DFT results

DFT (r2SCAN) run on interstitial C at the asymmetric 53° grain boundary (12 -10 -2 3)/(-4 -6 10 13) in hcp Ru, site at rank 3 of 123 in descending stability according to a machine-learned interatomic potential, solute atoms per area 0.77 nm⁻² (remark: not checked against measurements) finished: impurity segregation energy from the most stable site in the ruthenium bulk (negative if the impurity is bound) = -1.38 eV